DFT results

r2SCAN+rVV10 run on (001)-oriented polar orthorhombic Hf0.5Zr0.5O2 (space group Pca2_1) between short-circuited nitrogen-terminated TiN(111) electrodes, 8 cation planes thick, ordered alloy, rock-salt TiN strained to fit the film, abrupt single-domain model, polarization counted from cubic fluorite, with 1 O added for each outermost cation at its top interface, polarized toward the top interface (remark: not checked against measurements; an electrode reconstructed) finished: internal electric field along the film normal (positive along the polarization) = 0.7 MV/cm